DFT results

rev-vdW-DF2 run on detachment of CH3C(O)CHC(CH2)O from the Mo adatom of Mo(CH3C(O)CHC(CH2)O)* on Mo(111), with CH3C(O)CHC(CH2)O remaining on the surface (remark: this method missed its lab check; the barrier may be far too high, as the path may not begin at the reactant's lowest pose) finished: E_a from the adsorbed reactant = 0.41 eV
RPBE//rev-vdW-DF2 run on N2(ads) → 2 N(ads) on Ru(10-15) finished: E_a from the adsorbed reactant = 0.56 eV, apparent activation barrier, referenced to the gas-phase reactant = 0.43 eV